r2SCAN gives N on O's site with added H near the interface of amorphous SiO2 on amorphous InGaZnO4 (1.1 Å into the amorphous InGaZnO4 from interface 2) (remark: one site in one model; not checked against measurements) an energy to release H to an interstitial site 6.0 Å into amorphous InGaZnO4, Fermi level at the VBM of amorphous InGaZnO4 of 0.05 eV, a H dissociation energy to interstitial H 6.0 Å into a-InGaZnO4, EF at mid-gap of a-InGaZnO4 of 0.54 eV and a binding energy (positive if bound) relative to interstitial H 6.0 Å into the amorphous InGaZnO4, Fermi level at the CBM of amorphous InGaZnO4 of 0.54 eV.